Simulation summary

| formula | space group | theory | remark | maximum atom-resolved spin moment [μ_B] |
|---|---|---|---|---|
| InO₆RuSr₂ | Fm3̄m | WC | not the ground state | 1.468 |